Q: What does r²SCAN give for zinc substituting for indium paired with nitrogen substituting for oxygen in bixbyite In₂O₃ (Ia3̄, No. 206) (C1 geometry, q = +2)?
A: The bond length N-O (at the defect) is 1.263 Å and the net spin moment is 2 μB.

Task: estimate the r²SCAN result for Ca on Al's site next to N on O's site in alpha-Al2O3 (R-3c) (charge 0, C1 symmetry).
Answer: bond length N-O (at the defect) 1.596 Å and net spin moment 0 μB

Q: What does PBEsol at r2SCAN's lattice give for nitrogen substituting for oxygen paired with lanthanum substituting for zirconium in monoclinic ZrO₂ (P2₁/c, No. 14) (q = 0, 4-coordinate O site, point group C1)?
A: The bond length N-O (at the defect) is 1.495 Å.

Task: estimate the r²SCAN result for titanium substituting for hafnium paired with nitrogen substituting for oxygen in HfZrO₄ (Pc, No. 7) (orthorhombic (polar), (001) planes occupied alternately by Hf and Zr, defect charge +1, O site with CN = 3, C1 local symmetry).
Answer: bond length N-O (at the defect) 1.504 Å and net spin moment 0 μB